We ran HSE06 hybrid DFT on orthorhombic Ti4MgCaO8 (Amm2, no. 38) (remark: doubtful) and found that its calculated bandgap energy is 0.8 eV.
When a neutral Cr(i) center in trigonal OsCrTlO6 (P312, no. 149) (27-atom cell, chemical potentials of the pure elements) is calculated with DFT-LDA (remark: doubtful: it includes the strain energy of another functional's geometry), the E_f is -2.8 eV.
We ran HSE06+D3(BJ) on a vanadium-for-Sn substitution in 2H-tin disulfide (P-3m1, no. 164) (1 in every 9 substituted) and found that its calculated E_LUMO − E_HOMO is 0.000 eV and its largest local magnetic moment (spin contribution) is 1.518 μ_B.
We ran HSE06+D3(BJ) on a neutral v(S) center (site 2 of 4) in trigonal VW3S4Se4 (P3m1, no. 156) (36 atoms/cell) and found that its average DOS within approximately ±0.4 eV of the Fermi level is 0.028 states/eV per atom, its spin polarization near the Fermi level is -38.32 %, its net spin magnetic moment per cell is 1 μ_B and its largest local magnetic moment (spin contribution) is 0.309 μ_B.
When the (0 1 0) orthorhombic In3Mg2Ca3 surface (Immm, no. 71) (film 12.3 angstroms in thickness) is calculated with HSE12s (remark: doubtful: it includes the strain energy of another functional's geometry), the specific surface energy is 0.6 J m⁻².
We ran HSE06 hybrid DFT on monoclinic Ti2MnS4 (C2/m, no. 12) (remark: doubtful) and found that its magnetic moment is 0.4 μB/atom.
We ran r2SCAN meta-GGA on a neutral P(i) center in tetragonal Al2NP (P-4m2, no. 115) (32-atom cell, chemical potentials of the pure elements) and found that its E_f is 2.0 eV.
When a Ge(In) center (site 2 of 3) in trigonal In3B3P5As (P3m1, no. 156) (1 in every 9 substituted) is calculated with r2SCAN meta-GGA, the average DOS within approximately ±0.4 eV of the Fermi level is 0.175 states/eV per atom.
We ran SevenNet-0 (machine-learned potential) on monoclinic ScYO4 (Cm, no. 8) and found that its mean atomic volume is 12 A^3/atom.
When the (1 1 0) tetragonal NiPdHf surface (I4mm, no. 107) (film 9.3 angstroms in thickness) is calculated with r2SCAN meta-GGA, the average distance from each atom to its closest neighbor is 2.562 Å, the film thickness measured between the outermost atomic centers is 6.923 Å and the shortest nearest-neighbor distance is 2.517 Å.
When the (0 0 1) cubic neptunium nitride surface (Fm-3m, no. 225) (film 19.2 angstroms in thickness) is calculated with DFT (PBEsol), the average distance from each atom to its closest neighbor is 2.365 Å, the film thickness measured between the outermost atomic centers is 16.69 Å and the shortest nearest-neighbor distance is 2.298 Å.
When a W(In) center in L12 InPt3 (1 in every 8 substituted) is calculated with PET-MAD-S 1.6 (machine-learned potential), the energy of substitution is 0.0 eV.